Calculations on neutral interstitial B in BaGe6 (P21/m) (28-atom supercell) with r²SCAN (remark: doubtful: the average over energy may be far from the value at the Fermi level itself, and can even change the other way) yield a density of states N(E) averaged over approximately EF ± 0.4 eV of 0.304 states/eV per atom.

With r²SCAN, we obtain for a (0 0 1)-oriented Pt2NiCu3 surface (I41/amd) (slab thickness = 5.5 Å) a spin polarisation near the Fermi level of -53.63 % and a maximum local spin moment of 0.892 μ_B.

Calculations on TeSe5 (C2) with GGA-PBEsol yield a GH of 19.97 GPa, a VRH Young's modulus of 49.62 GPa, a Hill-averaged Poisson ratio of 0.242, a vL (polycrystal) of 3.197 km/s and a transverse sound velocity vt of the polycrystalline aggregate of 1.864 km/s.

Calculations on Ni2AuCu (I-4m2) with EAM (force field) yield a lowest zone-center optical phonon frequency (negative if imaginary) of 135.0 1/cm.

Calculations on a two-dimensional structure of Hf2ZrSe6 (C2/m) (thickness of 2 layers) with r2SCAN+D3(BJ) yield an E_vac − E_CBM of 5.07 eV.

With GGA-PBEsol, we obtain for a (1 0 0)-oriented Hg4ZnSe2Te3 surface (Imm2) (slab thickness = 8.9 Å) an E_vac − E_CBM of 4.45 eV.

Calculations on a two-dimensional structure of SnGeSSe3 (P21/m) (thickness of 2 layers) with r2SCAN+D3(BJ)-ATM yield a cleaving energy of 0.25 J/m2.

Calculations on a (11-20)-oriented Pd2NiGe4 surface (R-3m) (slab thickness = 9.6 Å) with HISS yield a density of states N(E) averaged over approximately EF ± 0.2 eV of 0.349 states/eV per atom.

With GGA-PBEsol, we obtain for Fe8Al7Pt (I4/mmm) (closely spaced dopants) a density of states N(E) averaged over approximately EF ± 0.4 eV of 0.951 states/eV per atom, a spin polarisation near the Fermi level of -52.34 %, a total spin moment per cell of 22.77 μ_B and a maximum local spin moment of 2.004 μ_B.

With r²SCAN, we obtain for the (001) surface of Sr4CaO5 (I4/m) (7.6 Å film) an E_vac − E_CBM of 0.87 eV.

Calculations on Mg6YTi (P4/mmm) with HSE yield a density of states N(E) averaged over approximately EF ± 0.4 eV of 0.479 states/eV per atom, a spin polarisation near the Fermi level of -13.06 % and a maximum local spin moment of 1.861 μ_B.

With mBEEF, we obtain for a (1 0 0)-oriented Pd3In surface (Pmmn) (slab thickness = 9.2 Å) a computed band gap Eg of 0.00 eV.

Calculations on the (100) surface of Hf2N2Se (Immm) (12.4 Å film) with HSE yield a computed smallest valence-to-conduction band gap at the same k-point of 1.395 eV.

With vdW-DF2, we obtain for LaCu4AsP2 (P4/nmm) a density of states N(E) averaged over approximately EF ± 0.4 eV of 0.186 states/eV per atom.

Calculations on the neutral Cu vacancy in ZrCuAl2 (P4/mmm) (32-atom supercell) with r2SCAN+SOC yield a density of states N(E) averaged over approximately EF ± 0.4 eV of 0.401 states/eV per atom.

Calculations on In2NbPO8 (Amm2) with HSE yield a computed band gap Eg of 4.34 eV.